kyanite (Al2SiO5) (P-1), Fe substituting for Si (site 2 of 2), 1 in 4 | DFT (r2SCAN) | total spin moment per cell 4.001 Bohr magnetons | largest local spin magnetic moment μ_spin 3.303 Bohr magnetons
lithium niobite (NbLiO2), cobalt substitutional on niobium, 5.56% Co-doped | r²SCAN+rVV10 | total spin moment per cell 4 Bohr magnetons | largest local spin magnetic moment μ_spin 2.485 Bohr magnetons
Al2O3 (Pbcn), Te substituting for Al, 12.5% Te | mTASK | total spin moment per cell 0.996 Bohr magnetons | largest local spin magnetic moment μ_spin 0.532 Bohr magnetons
Al2InN3 (R3), cadmium substitutional on aluminum (site 2 of 2), 1 of 8 replaced | DFT (r2SCAN) (remark: doubtful: the moment doesn't fit the electron count, so bands are partly filled on this k-mesh) | total spin moment per cell 0.750 Bohr magnetons | largest local spin magnetic moment μ_spin 0.208 Bohr magnetons
MoWV2S8 (P-6m2), neutral tungsten interstitial, simulation box of 36 atoms | HSE03 | total spin moment per cell 3.091 Bohr magnetons | largest local spin magnetic moment μ_spin 1.091 Bohr magnetons
NbAlO4 (C2/c), neutral hydrogen interstitial defect, simulation box of 24 atoms | rev-vdW-DF2 | total spin moment per cell 1 Bohr magnetons | largest local spin magnetic moment μ_spin 0.571 Bohr magnetons
O1-NiO2, gallium substitutional on nickel, 1 of 9 replaced | rVV10 | total spin moment per cell 1 Bohr magnetons | largest local spin magnetic moment μ_spin 0.117 Bohr magnetons
fergusonite NbLuO4, gadolinium substitutional on lutetium, 1 of 4 replaced | MS-B86bl | total spin moment per cell 7 Bohr magnetons | largest local spin magnetic moment μ_spin 6.811 Bohr magnetons
Sb2AsS2 (C2/m), ruthenium substitutional on antimony (3-fold site), 1 of 12 replaced | r²SCAN+D3(BJ) | total spin moment per cell 0.944 Bohr magnetons | largest local spin magnetic moment μ_spin 0.496 Bohr magnetons
VCs2F4 (I4/mmm), chlorine substitutional on fluorine (next to 1 V), 1 of 20 replaced | DFT (PBEsol) (remark: not the ground state) | total spin moment per cell 15 Bohr magnetons | largest local spin magnetic moment μ_spin 2.334 Bohr magnetons
NbSe2IBr (P-1), tellurium substitutional on iodine, 1 of 6 replaced | DFT (PBEsol) | total spin moment per cell 0.998 Bohr magnetons | largest local spin magnetic moment μ_spin 0.535 Bohr magnetons
Ruddlesden-Popper ZrBa2O4 (I4/mmm), scandium substitutional on zirconium, 1 of 5 replaced | DFT (PBEsol) (remark: doubtful) | total spin moment per cell 0.399 Bohr magnetons | largest local spin magnetic moment μ_spin 0.065 Bohr magnetons